[r2SCAN] ZrNb (space group Cmmm): DOS within ~0.2 eV of E_F = 1.678 states/eV per atom, average Fermi velocity = 4.212 10⁵ m/s, Voigt–Reuss–Hill shear modulus = 26.06 GPa, E_VRH = 73.09 GPa, ν_H = 0.402, speed of sound (longitudinal, polycrystalline) = 4.588 km/s
[PBEsol] ZrCrN2 (space group P4/mmm): formation energy per atom = -1.18 eV per atom